Y4P2S3 [P-6m2], F incorporated on the S sublattice, 1 in 9 by GGA-PBE (remark: doubtful: it includes the strain energy of another functional's geometry) => substitutional energy -2.5 eV
ordered CdS0.125Se0.125Te0.75 [Pmm2], neutral vacant Te site (site 1 of 3), 32-atom cell, from the pure elements by PET-OMat-S+D3(BJ) (machine-learned potential) => ΔE_f 2.4 eV